{"formula": "KRuO3", "sg": "Pm-3m", "xc": "LAK", "formation energy [eV per atom]": -1.4}
{"formula": "GaPt5As", "sg": "P4/mmm", "xc": "HSE06", "remark": "doubtful: it includes the strain energy of another functional's geometry", "formation energy [eV per atom]": -0.6}
{"formula": "VPt2S6", "sg": "P-3m1", "xc": "OFR2", "remark": "doubtful: it includes the strain energy of another functional's geometry", "formation energy [eV per atom]": -0.6}
{"formula": "Al2Ru", "sg": "Cmcm", "xc": "RPA@r2SCAN", "formation energy [eV per atom]": -0.6}
{"formula": "PtCoIrTi", "sg": "F-43m", "xc": "PBEsol", "formation energy [eV per atom]": -0.2}
{"formula": "Ni2RuInC", "sg": "P4/mmm", "xc": "r2SCAN", "formation energy [eV per atom]": -0.1}
{"formula": "AlKSe2", "sg": "I-42d", "xc": "RPA@r2SCAN", "formation energy [eV per atom]": -1.3}
{"formula": "Ga2PdSc2", "sg": "P4/mbm", "xc": "HSE06", "formation energy [eV per atom]": -0.9}